First-principles data

HSEsol gives Hg2AsCl2 [C2/m] a calculated widest gap in the density of states around EF of 2.133 eV and a calculated E_gap (HOMO-LUMO) of 2.133 eV.
HSE06 gives Pt substituting for Li in FrLiPo [P4/nmm] (1 in 8) a calculated widest gap in the density of states around EF of 0.748 eV, a calculated E_gap (HOMO-LUMO) of 0.748 eV, a net μ_spin per cell of 1 Bohr magnetons and a highest spin magnetic moment among all atomic sites of 0.506 Bohr magnetons.